Simulation summary

crystal, symmetry, system, theory, remark, result
hexagonal La2O3, P-3m1, "Si on La's site next to Si on La's site, charge 0", DFT (r2SCAN), such values missed their lab check, "initial-state O 1s core-level shift ΔEB with respect to the perfect crystal for the atom at 1.5 Å from the defect centre 0.08 eV; initial-state O 1s core-level shift ΔEB with respect to the perfect crystal for the atom at 2.0 Å from the defect centre 0.14 eV; O 1s ΔBE (initial state, defective minus perfect crystal, 2-atom average at 2.3 Å from the defect center) 0.42 eV; O 1s ΔBE (initial state, defective minus perfect crystal, 2-atom average at 3.2 Å from the defect center) 0.39 eV; initial-state O 1s core-level shift ΔEB with respect to the perfect crystal for the atom at 3.5 Å from the defect centre -0.32 eV; initial-state O 1s core-level shift ΔEB with respect to the perfect crystal for the atom at 3.8 Å from the defect centre 0.63 eV"
"diamond(111), with one H on each top C atom, after replacing 13.7 H per nm² by F", -, "reaction H(surface) + 1/2 F2(g) → F(surface) + 1/2 H2(g), 0.88 nm² surface cell", HSE06//r2SCAN+rVV10, r2SCAN+rVV10 missed its lab check on metals, mean energy of reaction for building up this coverage from zero -1.70 eV
monoclinic HfO2, P21/c, "As on O's site, threefold O site, charge +1, As relaxed off the site, like an interstitial beside a vacancy, no free-carrier scattering, 1e20 defects/cm³, averaged over directions", HSE06 (partly with r2SCAN force constants) + T-matrix and Boltzmann transport, the same calculation in r2SCAN missed its lab check on dopants that give free carriers; the host's anharmonic force constants fit less well than usual, lattice thermal conductivity at 300 K with defect scattering from the mass difference only 12.5 W m-1 K-1
amorphous In-Zn oxide (In:Zn = 5:1), -, "O atom (bonded to 2 In and 2 Zn at 2.05 to 2.22 Å), defect-free, quenched sample 4", LAK on r2SCAN geometries, such values missed their lab check; a learned potential made the glass, nuclear quadrupole coupling constant C_Q of ¹⁷O 3.59 MHz
monoclinic ZrO2, -, "Si–Mg complex (Si_Zr–Mg_Zr), defect charge of -2", DFT (r2SCAN), -, Bader partial charge q on one oxygen atom lying 3.0 Å from the defect center -1.38 e; Bader partial charge q on one zirconium atom lying 3.2 Å from the defect center 2.64 e; Bader partial charge q on one oxygen atom lying 3.2 Å from the defect center -1.30 e; Bader partial charge q on one oxygen atom lying 3.6 Å from the defect center -1.38 e; Bader partial charge q on one zirconium atom lying 3.8 Å from the defect center 2.63 e; Bader partial charge q on one oxygen atom lying 4.0 Å from the defect center -1.29 e
bare Al(111), -, "O atom (bonded to Ru) of intact adsorbed RuO4, coverage 0.91 per nm²", r2SCAN on r2SCAN+rVV10 geometries, "at best metastable, as a reacted form is lower", Bader charge on O in the ground state -0.66 e
α-Al2O3(0001) bearing 15.3 bridging OH per nm² (hydroxylated), -, "reaction O-H* + Zr(OMe)4 → O-Zr(OMe)3* + MeOH (first ligand exchange), 1.37 nm² supercell", HSE06-D3(BJ)//r2SCAN+rVV10, not checked against measurements, "E_ads before reaction (negative = bound) -2.03 eV; energy of the separated products relative to the separated reactants -1.64 eV; ΔE from infinitely separated reactants to infinitely separated products for the best of the sites tested -1.71 eV; net energy change for adsorption plus surface reaction, starting from separated reactants and excluding product desorption -2.33 eV; desorption energy of the gas-phase product 0.69 eV"
amorphous InGaZnO4 (a-InGaZnO4), -, "Ga atom (bonded to 4 O; 2.41 Å from the defect) at an O vacancy holding one H (charge -1; as H on metal; the missing O was bonded to 1 In, 1 Ga and 1 Zn; nearest metals Ga at 1.7 Å, Zn at 1.7 Å, In at 2.4 Å, Ga at 2.6 Å and In at 2.9 Å)", DFT (r2SCAN), "such values missed their lab check; a learned potential made the glass; it may ionize in a larger cell; metals trap two of the electrons, and in HSE06 such forms are almost never as stable as charge +1", ⁷¹Ga quadrupole coupling constant (C_Q) 18.3 MHz; η (EFG) 0.82
"(110) surface of GaP, otherwise clean", -, "reaction AsH2C(CH3)3(g) + CH3* → AsHC(CH3)3* + CH4(g) (exchange with a surface group; the molecule's H atom bonds to the surface group's C atom, and the rest of the molecule stays on the surface) at a surface Ga atom, an adjacent phosphorus terminated by hydrogen, lateral cell area 1.25 nm²", HSE06-D3(BJ)//r2SCAN+rVV10, not checked against measurements, E(TS) − E(adsorbed reactants) 1.75 eV; TS energy relative to isolated reactants 0.48 eV; reverse energy barrier from the product state before desorption 1.55 eV
"Si(OH)2F-CH2SiH3 Si-C bond oxidation by aqueous H2O2, cluster model of SiC or SiCO", -, "with 3 extra water molecules treated explicitly, 1 mol L⁻¹ etchant, oxidation via a multistep mechanism", LC-ωPBE-D3(BJ)/SMD//B3LYP-D4, this method missed its lab check; the change with temperature is unreliable, log10(k_Eyring/s⁻¹) per bond at 80 °C with 1 mol/L etchant -13.6
first intermediate in the aqueous cleavage of the Si-N bond of Si(NHSiH3)F2-NHSiH3 (a cluster model of silicon nitride) by HO2⁻ (keeping its O-O bond), -, "3 further explicit waters, etchant at 1 mol/L, associative path; at this point: adduct", B3LYP-D4/C-PCM, -, Si–N distance to the leaving group 1.732 angstrom; silicon–oxygen distance in the new bond 1.741 angstrom; bond angle between the newly attached and departing groups 118 °
(2×1)-reconstructed Si(001) slab with the remaining surface sites capped by Cl atoms, -, "reaction GeH3SiH3(g) → GeH3* + SiH3* (dissociative adsorption) at the two atoms of one dimer (bare Si and bare Si), 2.36 nm² supercell", rev-vdW-DF2//r2SCAN+rVV10, not checked against measurements, E_ads before reaction (negative = bound) -0.81 eV; product energy relative to the isolated reactants -2.47 eV
GaN, -, "Hg incorporated on the Ga sublattice, charge 0, spin 1/2, about Cs symmetry, nucleus: Ga with 4 N at 1.93 to 1.94 Å, 1.94 Å from the atom with the most spin, mean of 2 alike", DD-PBE0 on HSE06 geometries, -, ⁶⁹Ga quadrupole coupling constant 11.0 MHz; net unpaired spin inside the atomic Voronoi polyhedron -0.004 electrons
GaAs, -, "vacancy–S complex (V_Ga–S_As), charge -2, atom: Ga with 1 S at 2.37 Å and 3 As at 2.45 to 2.46 Å, 2.4 Å from the defect", PBEsol ΔSCF on r2SCAN geometries, "such values missed their lab check, which had only other elements; one k-point can split like atoms by about 0.3 eV", Ga 2p core-level shift (CLS) referenced to the ideal bulk crystal -0.13 eV
reaction SiCl4* → SiCl3* + Cl* on Si-terminated CoSi2(111) precovered with 3.6 CO per nm², -, surface cell area 1.12 nm², rev-vdW-DF2, this method missed its lab check on clean surfaces' barriers, "Ea from the adsorbed reactant 1.24 eV; ETS relative to the gas-phase reactant 0.78 eV; transition-state energy relative to that on the clean surface, both referenced to the gas phase 0.12 eV"
gaseous Mo(O)H(iPr-amd), -, "name: (N,N'-diisopropylacetamidinato)hydridooxomolybdenum", ωB97M-V//ωB97X-D3(BJ), not checked against measurements; a ground state's spin is unsure, adiabatic ionisation potential (AIP) 6.58 eV
bare Ru(0001), -, "surface Ru atom (bonded to 9 Ru, and to O and C of the adsorbate; level with the adsorbate-free surface's top heavy atom; one of 4 alike) beside intact adsorbed dicobalt hexacarbonyl tert-butylacetylene, coverage 0.63 per nm²", r2SCAN on r2SCAN+rVV10 geometries, "partly dissociated, with a bond stretched by over 18%", "Bader charge on Ru in the ground state 0.17 e; net Bader charge of the core-ionized ruthenium atom, core-hole charge included -0.13 e"
a Si dangling bond (backed by two Si and one O) near the interface of Al2O3/SiO2 on Si(001), -, "0.5 Å into the Si from interface 1, the upper (001) face of Si against SiO2, total charge 0, reaction: Si• + H2 → Si-H + H", LC-ωPBE, "one path at one site in one model; the released atom ends up bonded, not free; the same calculation in HSE06 missed its lab check", activation barrier in the forward direction 0.85 eV; ETS − EFS 0.68 eV; reaction energy ΔEr (EFS − EIS) 0.17 eV
clean Ta(110) surface after uptake of 13.0 O atoms/nm², -, "reaction H2O(g) → O(surface) + H2(g), 0.92 nm² surface cell", RPBE//r2SCAN+rVV10, r2SCAN+rVV10 missed its lab check, mean energy of reaction for building up this coverage from zero -1.81 eV
cubic Pd, Fm-3m, fully relaxed (111)[-1-12] shear deformation, DFT (r2SCAN), "a lower, probably false magnetic state was set aside; past the first instability in r2SCAN", lowest Christoffel eigenvalue ρv² over all propagation directions at 10.5% shear strain -1.2 GPa; lowest Christoffel eigenvalue ρv² over all propagation directions at 14% shear strain -5.1 GPa; lowest Christoffel eigenvalue ρv² over all propagation directions at 17.5% shear strain -5.7 GPa; lowest Christoffel eigenvalue ρv² over all propagation directions at 22.8% shear strain -6.3 GPa
amorphous indium zinc oxide with an atomic In:Zn ratio of 1:1, -, "O atom (bonded to 3 In; 1.71 Å from the defect) at interstitial H (charge +1; as a hydroxyl; nearest metals Zn at 2.5 Å, Zn at 2.5 Å, In at 2.7 Å, In at 3.0 Å and In at 3.0 Å)", DFT (r2SCAN), "not checked against measurements; a learned potential made the glass; without the cell's charged background, about 0.2 eV higher per unit of positive charge; with the core hole its sign may differ", "initial-state oxygen 1s core-electron binding energy minus its mean value in the film without defects 0.16 eV; O 1s binding energy shift in the initial-state approximation, relative to the same atom without the defect 0.40 eV"
biaxially strained H-passivated Si(001)-2×1 (ε = −3.0%), -, "neutral S atom on Si's site, 2.22 nm² supercell", r2SCAN+rVV10, this method missed its lab check; a carrier lies partly on the slab's underside, "ΔE_seg, 9th-to-4th-layer under-row site, negative = favorable 0.06 eV; surface segregation energy from the 9th to the 6th atomic layer, negative if favored 0.01 eV"
an N vacancy with added F near the interface of Si3N4 on the polar faces of GaN, -, "3.4 Å into the amorphous Si3N4 from interface 1, the Ga face, (0001), of GaN against Si3N4", DFT (r2SCAN), one site in one model; not checked against measurements, "ΔE(passivation) with F2 molecules as the source or sink of atoms, for εF at midgap in GaN (negative values exothermic) -4.41 eV; HF-based passivation reaction energy with 1/2 H2 by-product (negative if exothermic), Fermi energy at mid-gap of GaN -1.59 eV"
aqueous Si-N bond scission in Si(NHSiH3)(NH2)2-NHSiH3 (a cluster representing silicon nitride) by H3PO4 in the presence of H3O⁺, -, "associative reaction path, 1 M etchant as a preformed complex, 3 added explicit waters", r2SCAN-D4/SMD//B3LYP-D4, "this method missed its lab check; the change with temperature is unreliable; probably overstates the barrier, as another protonated group would leave first; ωB97M-V's Si-N barriers are far below those from measured etch rates", log10 of the reaction rate per bond in 1/s from the Eyring equation at 80 °C with the preassociated etchant complex at 1 M 6.8; log10 of the reaction rate per bond in 1/s from the Eyring equation at 160 °C with the preassociated etchant complex at 1 M 8.1